Computed values

SCAN predicts that cubic zirconium mononitride (strained +2.25% in shear between [001] and [110]) has a DOS within ~0.2 eV of E<sub>F</sub> of 0.318 states/eV per atom, an average Fermi velocity of 10.44 10⁵ m/s, an elastic strain energy of 2.301 meV per atom and a shear component of the stress tensor of 2.767 GPa. vdW-DF3-opt1 gives Pb2Sn2HgTe5 [P1] a DOS within ~0.2 eV of E<sub>F</sub> of 0.268 states/eV per atom. MN15-L gives CrRh<sub>3</sub> [Pm-3m] (remark: doubtful) a DOS within ~0.2 eV of E<sub>F</sub> of 1.038 states/eV per atom, an average Fermi velocity of 4.732 10⁵ m/s, a spin polarization P close to the Fermi level of 23.62 % and a maximum local spin moment of 3.486 Bohr magnetons. PBEsol predicts that Sr<sub>6</sub>IrO [P-31m] (+0.8% strain applied along the [0001] axis) has a DOS within ~0.2 eV of E<sub>F</sub> of 0.660 states/eV per atom, an elastic strain energy of 0.455 meV per atom and a uniaxial stress (tension positive) of 0.460 GPa. PBEsol predicts that PdPt4 [C2/m] has a DOS within ~0.2 eV of E<sub>F</sub> of 1.797 states/eV per atom. PBEsol predicts that Ti2VSi3 [Amm2] (+0.5% biaxial strain in the (010) plane) has a DOS within ~0.2 eV of E<sub>F</sub> of 0.650 states/eV per atom, an elastic strain energy of 0.459 meV per atom and an average in-plane stress (σ<sub>xx</sub> + σ<sub>yy</sub>)/2 (tensile > 0) of 1.081 GPa. WC gives TiFe<sub>2</sub>Zn [P4/mmm] (at the lattice parameters of TiFe<sub>2</sub>Cd) (remark: doubtful) a DOS within ~0.2 eV of E<sub>F</sub> of 1.110 states/eV per atom, an average Fermi velocity of 2.036 10⁵ m/s, a spin polarization P close to the Fermi level of -51.12 % and a maximum local spin moment of 2.299 Bohr magnetons. AM05 gives HgZr<sub>2</sub>Mo [P4/mmm] a DOS within ~0.2 eV of E<sub>F</sub> of 0.811 states/eV per atom and an average Fermi velocity of 3.718 10⁵ m/s. PBEsol gives Sc4FeZnAlGa [R3m] a DOS within ~0.2 eV of E<sub>F</sub> of 0.533 states/eV per atom. PBEsol gives BaAg<sub>2</sub>AlSe<sub>4</sub> [I-42m] (at the lattice parameters of BaAg<sub>2</sub>InSe<sub>4</sub>) a DOS within ~0.2 eV of E<sub>F</sub> of 0.377 states/eV per atom. LDA predicts that SrAg<sub>2</sub>Si<sub>2</sub> [I4/mmm] (+1% (001) biaxial strain) has a DOS within ~0.2 eV of E<sub>F</sub> of 0.312 states/eV per atom. PBEsol predicts that Pt<sub>2</sub>Al<sub>3</sub> [P-3m1] (-2% strain applied along the [11-20] axis) has a DOS within ~0.2 eV of E<sub>F</sub> of 0.172 states/eV per atom, an elastic strain energy of 4.175 meV per atom and a uniaxial stress (tension positive) of -3.894 GPa. PBEsol predicts that TaRu [Imma] has a DOS within ~0.2 eV of E<sub>F</sub> of 0.645 states/eV per atom and an average Fermi velocity of 4.150 10⁵ m/s. OFR2 predicts that VW<sub>2</sub> [I4/mmm] has a DOS within ~0.2 eV of E<sub>F</sub> of 0.447 states/eV per atom and an average Fermi velocity of 6.843 10⁵ m/s. HISS predicts that ZrPd5Ga [P4/mmm] (-1% uniaxial strain along [001]) has a DOS within ~0.2 eV of E<sub>F</sub> of 0.140 states/eV per atom, an elastic strain energy of 0.727 meV per atom and a uniaxial stress (tension positive) of -1.601 GPa. LAK predicts that TiW<sub>2</sub>Mn [P4/nmm] (+2.4% (001) biaxial strain) has a DOS within ~0.2 eV of E<sub>F</sub> of 0.528 states/eV per atom, an elastic strain energy of 23.77 meV per atom and an average in-plane stress (σ<sub>xx</sub> + σ<sub>yy</sub>)/2 (tensile > 0) of 10.24 GPa. rMS-RPBEl gives TaAlGe [Cmcm] a DOS within ~0.2 eV of E<sub>F</sub> of 0.273 states/eV per atom. LDA predicts that Ti<sub>2</sub>Pt<sub>3</sub>Ni<sub>3</sub> [Pmmm] (remark: doubtful: the average over energy may be far from the value at the Fermi level itself, and can even change the other way) has a DOS within ~0.2 eV of E<sub>F</sub> of 0.349 states/eV per atom. r²SCAN predicts that Nb<sub>2</sub>BiS<sub>6</sub> [C2/m] (biaxially strained by -1.5% in the (001) plane, cell otherwise fixed) has a DOS within ~0.2 eV of E<sub>F</sub> of 0.147 states/eV per atom, an elastic strain energy of 5.644 meV per atom and an average in-plane stress (σ<sub>xx</sub> + σ<sub>yy</sub>)/2 (tensile > 0) of -2.626 GPa. r²SCAN predicts that TiNi2Al [Fm-3m] (+0.8% biaxial strain in the (001) plane) has a DOS within ~0.2 eV of E<sub>F</sub> of 0.816 states/eV per atom, an average Fermi velocity of 3.135 10⁵ m/s, an elastic strain energy of 1.037 meV per atom and an average in-plane stress (σ<sub>xx</sub> + σ<sub>yy</sub>)/2 (tensile > 0) of 1.720 GPa. PBEsol gives CrMn<sub>2</sub>AlB<sub>4</sub> [Pmmm] a DOS within ~0.2 eV of E<sub>F</sub> of 0.670 states/eV per atom, a G<sub>VRH</sub> of 164.2 GPa, a VRH Young's modulus of 399.2 GPa, a ν (Hill average) of 0.216, an isotropic aggregate V<sub>P</sub> of 8.818 km s⁻¹ and a v<sub>t</sub> (polycrystal) of 5.308 km s⁻¹. PBEsol predicts that tantalum monophosphide [Cmcm] (+1% (001) biaxial strain) has a DOS within ~0.2 eV of E<sub>F</sub> of 0.492 states/eV per atom, an average Fermi velocity of 4.656 10⁵ m/s, an elastic strain energy of 4.009 meV per atom and an average in-plane stress (σ<sub>xx</sub> + σ<sub>yy</sub>)/2 (tensile > 0) of 4.201 GPa. PBEsol gives PtNi4 [I4/m] (+1.6% biaxial strain in the (001) plane) a DOS within ~0.2 eV of E<sub>F</sub> of 1.537 states/eV per atom, a spin polarization P close to the Fermi level of -73.47 %, a maximum local spin moment of 0.638 Bohr magnetons, a magnetocrystalline anisotropy energy (positive for an easy axis) of -0.332 meV per atom, a K<sub>u</sub> of -4.611 MJ/m³ and a μ<sub>orb</sub> of the most magnetic element of 0.027 Bohr magnetons. PBEsol predicts that Rb<sub>2</sub>CrCl<sub>2</sub>Br<sub>2</sub> [I4/mmm] has a DOS within ~0.2 eV of E<sub>F</sub> of 0.143 states/eV per atom, a spin polarization P close to the Fermi level of 100 % and a maximum local spin moment of 3.635 Bohr magnetons. PBEsol gives CoCuInSb [P2/m] (-0.8% uniaxial strain along [010]) a DOS within ~0.2 eV of E<sub>F</sub> of 0.532 states/eV per atom, an elastic strain energy of 0.427 meV per atom and a uniaxial stress (tension positive) of -0.934 GPa. vdW-DF-cx predicts that SrHg<sub>5</sub>Bi<sub>4</sub> [P-3m1] has a DOS within ~0.2 eV of E<sub>F</sub> of 0.342 states/eV per atom. PBEsol+SOC gives UFeS3 [#63] (+2.4% [001] uniaxial strain, lateral dimensions fixed) a DOS within ~0.2 eV of E<sub>F</sub> of 1.435 states/eV per atom, a maximum local spin moment of 1.543 Bohr magnetons and a magnitude of the largest atomic orbital magnetic moment of 1.892 Bohr magnetons. PBEsol predicts that Pb<sub>2</sub>Hg<sub>2</sub>S<sub>3</sub>Te [Pmmm] has a DOS within ~0.2 eV of E<sub>F</sub> of 0.291 states/eV per atom. r²SCAN gives MnPt<sub>3</sub>Ni<sub>4</sub> [P4/mmm] (+0.5% (001) biaxial strain) (remark: not the ground state) a DOS within ~0.2 eV of E<sub>F</sub> of 0.791 states/eV per atom, a spin polarization P close to the Fermi level of -57.66 % and a maximum local spin moment of 3.782 Bohr magnetons. r²SCAN predicts that CoW [Pm-3m] (at the lattice parameters of CoFe) has a DOS within ~0.2 eV of E<sub>F</sub> of 0.693 states/eV per atom, an average Fermi velocity of 5.584 10⁵ m/s, a spin polarization P close to the Fermi level of 13.91 % and a maximum local spin moment of 1.643 Bohr magnetons. AM05 predicts that Ag1 Cd1 Hg1 S4 Si1 [I-4, no. 82] has a DOS within ~0.2 eV of E<sub>F</sub> of 0.556 states/eV per atom. r²SCAN gives B20 chromium monogermanide (noncollinear tetrahedral spin configuration) a DOS within ~0.2 eV of E<sub>F</sub> of 0.587 states/eV per atom and a maximum local spin moment of 2.556 Bohr magnetons.